DFT results

| formula | symmetry | theory | plasma energy in r2SCAN [eV] | resistivity at 300 K of a square wire 8 nm wide in r2SCAN [μΩ cm] | phonon-limited resistivity at 77 K by Ziman's formula in r2SCAN [μΩ cm] | rise of the phonon-limited resistivity with temperature at 300 K [% per K] | Drude lifetime of the electrons at 300 K in r2SCAN [fs] | ratio of the highest to the lowest resistivity by direction in r2SCAN |
|---|---|---|---|---|---|---|---|---|
| tetragonal MgRuAs | No. 129 | r2SCAN | 3.86 | 69.1 | 13.71 | 0.35 | 4.3 | 3.65 |